Simulation summary

| crystal | symmetry | functional | result |
|---|---|---|---|
| triclinic Cr₂InSi | P1̄ | r²SCAN | total magnetic moment per atom 0.00 Bohr magnetons per atom |
| hexagonal MgBe₃SiP₄ | P6₃mc | r²SCAN | mean atomic volume 15.6 Å3/atom |
| orthorhombic magnesium thioaluminate | Pmn2₁ | r²SCAN | total magnetic moment per atom 0.00 Bohr magnetons per atom |
| cubic TaVFe₄ | F4̄3m | r²SCAN | mean atomic volume 12.9 Å3/atom |
| hexagonal Zr₃Nb₂Ge₃ | P6₃/mcm | r²SCAN | mass per unit volume 7.56 g/cm^3; energy above the lowest-energy combination of other phases 19 meV/atom; E_coh per atom 6.00 eV per atom; DOS at the Fermi level 0.56 per eV per atom |
| rhombohedral SrHfAs₂ | R3̄m | r²SCAN | G-modulus 51 GPa; E-modulus 124 GPa |
| cubic Ni₂MoO₄ | Fd3̄m | r2SCAN+U | total magnetic moment per atom 0.29 Bohr magnetons per atom |
| Ti2Zn3Si | C2/m | r²SCAN | heat of formation -0.27 eV per atom |